Simulation summary

compound	space group	method	result
Y4InAsTe2	P2/m	r2SCAN+rVV10	electron occupation of the 4d subshell per yttrium atom 2.0; electron occupation of the 5s subshell per indium atom 1.2; occupied In 5s band centre relative to E$_{F}$ -5.47 eV; electron occupation of the 5p subshell per indium atom 2.5; occupied In 5p band centre relative to E$_{F}$ -1.15 eV; electron occupation of the 4s subshell per arsenic atom 1.5
W$_{3}$MoSe$_{4}$S$_{4}$	P3m1	r2SCAN+rVV10	bandgap pressure coefficient α$_{P}$ -19.6 meV/GPa; calculated volume deformation potential of the band gap a$_{V}$ 0.79 eV; calculated slope of the minimum direct gap vs. ln(V/V$_{0}$) -1.70 eV; bulk modulus 40.2 GPa